Simulation summary

According to GGA-PBEsol, tetragonal (P42/nmc) Hf0.5Zr0.5O2 with Al on 6.25% of the cation sites and F on 3.12% of the anion sites (stress-free, one quasi-random Hf15Zr15Al2O62F2 cell) (remark: not checked against measurements) has a shortest edge of the pseudocubic cell of 5.043 Å, a middle edge of the pseudocubic cell of 5.050 Å and a longest edge of the pseudocubic cell of 5.186 Å.
At the r²SCAN level, antipolar orthorhombic (Pbca) ZrO2 with Sr on 3.12% of the cation sites and Ta on 6.25% of the cation sites (stress-free, one quasi-random Zr29Ta2SrO64 cell) (remark: not checked against measurements) shows a shortest edge of the pseudocubic cell of 5.051 Å, a middle edge of the pseudocubic cell of 5.107 Å and a longest edge of the pseudocubic cell of 5.273 Å.
At the r²SCAN level, HfO2 + 6.25 at.% Er (cation basis), orthorhombic Pbca, antipolar, with 1.56% of O sites empty to balance the dopant charge (0% biaxial strain relative to the polar phase's (001) plane, lowest-energy orientation for this phase, one Hf30Er2O63 SQS cell) (remark: not checked against measurements) shows a shortest edge of the pseudocubic cell of 5.044 Å, a middle edge of the pseudocubic cell of 5.075 Å and a longest edge of the pseudocubic cell of 5.260 Å.
According to DFT-LDA, antipolar orthorhombic HfO2 (space group Pbca) in which yttrium and titanium substitute for 12.5% and 6.25% of the cations, respectively, and 3.12% of the oxygen sites are left empty to compensate (zero pressure, one Hf26Y4Ti2O62 SQS) (remark: not checked against measurements) has a shortest edge of the pseudocubic cell of 4.985 Å, a middle edge of the pseudocubic cell of 5.047 Å and a longest edge of the pseudocubic cell of 5.182 Å.
At the GGA-PBEsol level, ZrO2 + 6.25 at.% Ga (cation basis), orthorhombic Pbca, antipolar, with 1.56% of O sites empty to balance the dopant charge (0% biaxial strain relative to the polar phase's (111) plane, lowest-energy orientation for this phase, one Zr30Ga2O63 SQS cell) (remark: not checked against measurements) shows a shortest edge of the pseudocubic cell of 5.010 Å, a middle edge of the pseudocubic cell of 5.075 Å and a longest edge of the pseudocubic cell of 5.232 Å.